DFT results

Compound	Space group	Case	Functional	Remark	Result
Co2Pd3Ni3Ge8	Pm	(100)-plane biaxial strain: -0.8%	SevenNet-0 (machine-learned potential)	-	E(ε) − E(0) 0.468 meV atom⁻¹; mean biaxial stress (tension positive) -0.641 GPa
ordered ZnS0.625Se0.375	P3m1	(0001)-plane biaxial strain: +3%	PET-OMat-S+D3(BJ) (machine-learned potential)	-	E(ε) − E(0) 15.77 meV atom⁻¹; mean biaxial stress (tension positive) 3.889 GPa
ordered PtGe0.5Si0.5	Pmc2_1	ε_[001] = +2.4%, uniaxial	PET-MAD-S 1.6 (machine-learned potential)	-	E(ε) − E(0) 2.811 meV atom⁻¹; σ (uniaxial, tension positive) 2.366 GPa
HfPtS2Te2	-	2D sheet, ε_xx = +1.5%, other strain components zero, x ∥ shortest lattice vector	PET-OMat-S (machine-learned potential)	-	E(ε) − E(0) 1.597 meV atom⁻¹; 2D uniaxial stress σ (positive in tension) 0.891 N/m
magnesium silicon nitride	R3m	(0001)-plane biaxial strain: +1.5%	rSCAN	-	E(ε) − E(0) 6.035 meV atom⁻¹; mean biaxial stress (tension positive) 5.969 GPa
CdHg2ZnS4	Cm	+4.5% [010]/[100] shear strain	Stillinger-Weber (force field)	-	E(ε) − E(0) 3.315 meV atom⁻¹; shear stress σ_s 1.005 GPa
MgAl3	Cmmm	+1.5% biaxial strain in the (001) plane	MEAM (force field)	-	E(ε) − E(0) 2.424 meV atom⁻¹; mean biaxial stress (tension positive) 1.417 GPa
aluminum nitride	F-43m	(111)-plane biaxial strain: +0.75%	PET-MAD-S 1.6 (machine-learned potential)	-	E(ε) − E(0) 1.708 meV atom⁻¹; mean biaxial stress (tension positive) 3.526 GPa
NbMoO5	Amm2	biaxially strained by -2.25% in the (001) plane, cell otherwise fixed	CHGNet 0.3.0 (machine-learned potential)	-	E(ε) − E(0) 18.38 meV atom⁻¹; mean biaxial stress (tension positive) -10.12 GPa
CrAlB3	Cm	(001)-plane biaxial strain: -2%	MACE-MPA-0 (machine-learned potential)	-	E(ε) − E(0) 11.22 meV atom⁻¹; mean biaxial stress (tension positive) -10.42 GPa
W	Im-3m	-0.75% biaxial strain in the (110) plane	GFN1-xTB (tight binding)	-	E(ε) − E(0) 3.540 meV atom⁻¹; mean biaxial stress (tension positive) -4.531 GPa
YPbPS	P4/mmm	+2.4% biaxial strain in the (001) plane, other dimensions held	SevenNet-0 (machine-learned potential)	-	E(ε) − E(0) 15.75 meV atom⁻¹; mean biaxial stress (tension positive) 4.046 GPa
NaLaRu2O6	Amm2	+2% biaxial strain in the (001) plane	MACE-MPA-0 (machine-learned potential)	-	E(ε) − E(0) 7.333 meV atom⁻¹; mean biaxial stress (tension positive) 4.878 GPa
wurtzite silicon carbide	-	(0001)-plane biaxial strain: +2%	EDIP (force field)	-	E(ε) − E(0) 12.81 meV atom⁻¹; mean biaxial stress (tension positive) 9.624 GPa
Au3InSn4	P-3m1	-0.75% biaxial strain in the (11-20) plane	PET-MAD-S 1.6 (machine-learned potential)	-	E(ε) − E(0) 0.458 meV atom⁻¹; mean biaxial stress (tension positive) -0.410 GPa
WS2	P63/mmc	+2% uniaxial strain along [11-20]	r2SCAN meta-GGA	doubtful: it includes the strain energy of another functional's geometry	E(ε) − E(0) 0.110 meV atom⁻¹